First-principles data

Formula & Case & Method & Remark & Quadrupole coupling C_Q of ¹⁷O [MHz] & Field-gradient asymmetry η \\
\hline
amorphous form of InGaZnO$_{4}$ & O atom (bonded to 2 In and 1 Zn at 1.94 to 2.13 Å), sample 2, generated by quenching, no defect introduced & r2SCAN meta-GGA & such values missed their lab check; a learned potential made the glass & 5.38 & 0.74 \\